| crystal | space group | case | theory | remark | result |
|---|---|---|---|---|---|
| orthorhombic ZrSnHf$_2$Si$_4$O$_{16}$ | Immm, #71 | - | GGA-PBE | - | maximum distance from Hf to its first-shell neighbors 2.116 angstrom |
| BaHf2O5 | C2/m | - | GGA-PBEsol | doubtful | maximum distance from Hf to its first-shell neighbors 2.353 angstrom |
| HfZrTi2Si4 | Pmmm | at 3 GPa | r²SCAN | - | maximum distance from Hf to its first-shell neighbors 2.900 angstrom; volumetric change -2.398 % |
| KBiHf2O6 | Amm2 | - | GGA-PBEsol | - | maximum distance from Hf to its first-shell neighbors 2.138 angstrom |
| monoclinic ordered Hf$_{0.5}$Zr$_{0.5}$O$_2$ | P2$_1$/m, #11 | -1% equibiaxial strain in (010) | GGA-PBE | - | maximum distance from Hf to its first-shell neighbors 2.075 angstrom; strain perpendicular to the (010) plane 0.797 % |
| orthorhombic HfSi$_2$O$_6$ | C222, #21 | -0.8% equibiaxial strain in (100) | GGA-PBE | - | maximum distance from Hf to its first-shell neighbors 1.950 angstrom; strain perpendicular to the (100) plane 0.801 % |
| monoclinic HfTiIr$_2$Si$_4$ | Pm, #6 | under uniaxial strain of -1% in the [010] direction | r²SCAN | - | maximum distance from Hf to its first-shell neighbors 2.985 angstrom; strain averaged over the two transverse directions 0.312 % |
| monoclinic HfNbSn$_2$S$_8$ | Cm, #8 | +1% equibiaxial strain in (100) | PBE+D3(BJ) | - | maximum distance from Hf to its first-shell neighbors 2.592 angstrom; strain perpendicular to the (100) plane -0.668 % |
| monoclinic ordered Hf$_{0.4}$Ti$_{0.6}$N | C2/m, #12 | under uniaxial strain of +2.25% in the [001] direction | r²SCAN | - | maximum distance from Hf to its first-shell neighbors 2.276 angstrom; strain averaged over the two transverse directions -0.565 % |
| orthorhombic ordered Hf$_{0.5}$Ti$_{0.5}$Ge | Cmmm, #65 | +1.5% equibiaxial strain in (100) | GGA-PBEsol | - | maximum distance from Hf to its first-shell neighbors 3.128 angstrom; strain perpendicular to the (100) plane -1.308 % |
| orthorhombic BaSrHfTiO$_6$ | Pmm2, #25 | -1.5% equibiaxial strain in (001) | LDA | - | maximum distance from Hf to its first-shell neighbors 2.084 angstrom; strain perpendicular to the (001) plane 1.203 % |
| HfNb5N6 | C2/m | -0.75% uniaxial strain along [100] | GGA-PBE | - | maximum distance from Hf to its first-shell neighbors 2.225 angstrom; strain averaged over the two transverse directions 0.252 % |
| HfO2 | Pca21 | +1% biaxial strain in the (001) plane | GGA-PBE | - | maximum distance from Hf to its first-shell neighbors 2.311 angstrom; strain perpendicular to the (001) plane -0.542 % |
| orthorhombic ordered Hf$_{0.75}$Zr$_{0.25}$C | Cmmm, #65 | under uniaxial strain of -1.5% in the [100] direction | GGA-PBEsol | - | maximum distance from Hf to its first-shell neighbors 2.316 angstrom; strain averaged over the two transverse directions 0.328 % |
| HfZrS4 | P2/m | -2% biaxial strain in the (100) plane | PBE+D3(BJ) | - | maximum distance from Hf to its first-shell neighbors 2.527 angstrom; strain perpendicular to the (100) plane 0.701 % |
| Hf3ZrO8 | Pmm2 | at 6 GPa | GGA-PBEsol | - | maximum distance from Hf to its first-shell neighbors 2.062 angstrom; volumetric change -2.830 % |
| orthorhombic ordered Hf$_{1.5}$Zr$_{0.5}$N | Amm2, #38 | under uniaxial strain of -2.4% in the [001] direction | GGA-PBEsol | - | maximum distance from Hf to its first-shell neighbors 2.241 angstrom; strain averaged over the two transverse directions 0.553 % |
| monoclinic Sn$_2$HfGeN$_4$ | Cm, #8 | under uniaxial strain of +0.75% in the [100] direction | GGA-PBE | - | maximum distance from Hf to its first-shell neighbors 2.094 angstrom; strain averaged over the two transverse directions -0.166 % |
| HfTiO4 | Pmn21 | at 10 GPa | GGA-PBE | - | maximum distance from Hf to its first-shell neighbors 2.071 angstrom; volumetric change -4.258 % |
| monoclinic HfGeSi$_2$O$_8$ | Pm, #6 | -1.5% equibiaxial strain in (010) | GGA-PBEsol | - | maximum distance from Hf to its first-shell neighbors 2.066 angstrom; strain perpendicular to the (010) plane 1.027 % |
| orthorhombic Sn$_3$HfF$_{10}$ | Pmmm, #47 | under 12 GPa | GGA-PBE | - | maximum distance from Hf to its first-shell neighbors 2.150 angstrom; volumetric change -11.24 % |
| monoclinic HfTiNi$_2$Si$_4$ | Pm, #6 | under uniaxial strain of -1% in the [100] direction | GGA-PBE | - | maximum distance from Hf to its first-shell neighbors 3.041 angstrom; strain averaged over the two transverse directions 0.362 % |
| orthorhombic ScHf$_2$Nb | Pmm2, #25 | -1.5% equibiaxial strain in (001) | GGA-PBE | - | maximum distance from Hf to its first-shell neighbors 3.316 angstrom; strain perpendicular to the (001) plane 1.501 % |
| monoclinic Hf$_5$Zr$_2$N$_7$ | C2/m, #12 | -1% equibiaxial strain in (010) | GGA-PBE | - | maximum distance from Hf to its first-shell neighbors 2.281 angstrom; strain perpendicular to the (010) plane 0.690 % |